Simulation summary

compound & symmetry & functional & result \\
\hline
Zr4Ir7Si6 & Im-3m & r²SCAN & volume 15 Å³ per atom \\
Mg2Ni5Si4 & Fmmm & r²SCAN & electrons per atom (filled shells, Ni 3d) 8.9; band centre from the Fermi level (filled shells, Ni 3d) -2.61 eV; electrons per atom (filled shells, Si 3p) 3.2; band centre from the Fermi level (filled shells, Si 3p) -4.46 eV \\
AgSbO(SeO3)2 & Cmcm & r2SCAN+rVV10 & hole density of states mass 4.0 m_e; effective density of valence states at 300 K 2e+20 per cm³; distance to the next valence band 0.02 eV \\
Sr2CeMnO6 & P21/c & r2SCAN+U & electron density of states mass 11 m_e; effective density of conduction states at 300 K 8.8e+20 per cm³; distance to the next conduction band of its spin 0.00 eV; hole mass 5.4 m_e; hole density of states mass 12 m_e; effective density of valence states at 300 K 1.1e+21 per cm³ \\